| compound | symmetry | system | theory | remark | substitution energy E_sub [eV] |
|---|---|---|---|---|---|
| TiRhCoIn | I-4m2 | Ni substituting for Co, 1 in 8 | PET-OMat-S (machine-learned potential) | - | -0.1 |
| intermetallic Pt2Al3 | P-3m1, #164 | lead substituting for platinum (Pb_Pt), 1 of 18 replaced | DFT-PBEsol | doubtful | 4.5 |
| β-As2Te3 | - | Br on the As site, 1 of 14 replaced | rev-vdW-DF2 | - | 0.6 |
| HfZrSn2Se8 | P3m1 | Sb substituting for Se (site 7 of 8), 1 in 32 | PET-OMat-S (machine-learned potential) | doubtful: it includes the strain energy of another functional's geometry | 2.5 |
| Ba2LaNbO6 (barium lanthanum niobium oxide) | C2/m, #12 | lead substituting for niobium (Pb_Nb), 1 of 4 replaced | DFT-r2SCAN | - | 9.0 |
| Hf3 S7 Se1 Zr1 | Pm, #6 | platinum substituting for hafnium (Pt_Hf) (site 2 of 3), 1 of 6 replaced | mBEEF | doubtful: it includes the strain energy of another functional's geometry | 5.0 |
| La2BiO2 | I4/mmm | Nb substituting for La, 1 in 10 | BLYP | doubtful: it includes the strain energy of another functional's geometry | 4.4 |
| PtNi3GeSi3 | R3 | Co substituting for Pt, 1 in 4 | r²SCAN+rVV10 | - | -0.5 |